First-principles data

At the r²SCAN level, LaSc2Ag2In2 (R-3m, No. 166) (remark: metallic, and in good metals electrons carry most of the heat) shows a bulk over shear modulus of 1.88, a longitudinal sound speed of 4.01 km/s, a transverse sound speed of 2.24 km/s, a mean sound speed of 2.49 km/s, a Debye temperature of 256 K and a minimum lattice thermal conductivity of 0.56 W/(m K).